[r2SCAN+rVV10] Sn3TeS8 (space group R-3m), 119Sn Mössbauer spectrum: Sn Mössbauer shift δ (w.r.t. CaSnO3 or SnO2) = 1.09 mm/s, electric quadrupole splitting at the tin nucleus = -0.11 mm/s, tin electric field gradient (V_zz) = 1.33 ×10²¹ V/m², Sn quadrupolar asymmetry parameter η_Q = 0.43
[r2SCAN] CuPuSnS3 (space group P21/m, No. 11), 119Sn nuclear gamma resonance (NGR) spectrum: Sn Mössbauer shift δ (w.r.t. CaSnO3 or SnO2) = 3.65 mm/s, electric quadrupole splitting at the tin nucleus = 0.69 mm/s, tin electric field gradient (V_zz) = -8.32 ×10²¹ V/m², Sn quadrupolar asymmetry parameter η_Q = 0.07
[r2SCAN] Sc2PtSn (space group P4/mmm, No. 123), 119Sn nuclear gamma resonance (NGR) spectrum: Sn Mössbauer shift δ (w.r.t. CaSnO3 or SnO2) = 2.01 mm/s, electric quadrupole splitting at the tin nucleus = 1.20 mm/s, tin electric field gradient (V_zz) = -14.4 ×10²¹ V/m², Sn quadrupolar asymmetry parameter η_Q = 0.00
[r2SCAN] Mg2Pd3Sn3 (space group P63/mcm, No. 193), 119Sn nuclear gamma resonance (NGR) spectrum: Sn Mössbauer shift δ (w.r.t. CaSnO3 or SnO2) = 2.15 mm/s, electric quadrupole splitting at the tin nucleus = -1.55 mm/s, tin electric field gradient (V_zz) = 17.8 ×10²¹ V/m², Sn quadrupolar asymmetry parameter η_Q = 0.57
[r2SCAN] Rh2CrSn (space group I4/mmm, No. 139), 119Sn nuclear gamma resonance (NGR) spectrum: Sn Mössbauer shift δ (w.r.t. CaSnO3 or SnO2) = 1.34 mm/s, electric quadrupole splitting at the tin nucleus = 0.15 mm/s, tin electric field gradient (V_zz) = -1.81 ×10²¹ V/m², Sn quadrupolar asymmetry parameter η_Q = 0.00
[r2SCAN] ScAg2Sn (space group Pmmn, No. 59), 119Sn nuclear gamma resonance (NGR) spectrum: Sn Mössbauer shift δ (w.r.t. CaSnO3 or SnO2) = 1.79 mm/s, electric quadrupole splitting at the tin nucleus = -1.28 mm/s, tin electric field gradient (V_zz) = 14.1 ×10²¹ V/m², Sn quadrupolar asymmetry parameter η_Q = 0.76
[r2SCAN] V2Pd8Sn (space group C2/m, No. 12), 119Sn nuclear gamma resonance (NGR) spectrum: Sn Mössbauer shift δ (w.r.t. CaSnO3 or SnO2) = 1.55 mm/s, electric quadrupole splitting at the tin nucleus = 0.62 mm/s, tin electric field gradient (V_zz) = -7.44 ×10²¹ V/m², Sn quadrupolar asymmetry parameter η_Q = 0.27
[r2SCAN] NbPdSn (space group P63/mmc, No. 194), 119Sn nuclear gamma resonance (NGR) spectrum: Sn Mössbauer shift δ (w.r.t. CaSnO3 or SnO2) = 1.47 mm/s, electric quadrupole splitting at the tin nucleus = -0.95 mm/s, tin electric field gradient (V_zz) = 11.5 ×10²¹ V/m², Sn quadrupolar asymmetry parameter η_Q = 0.00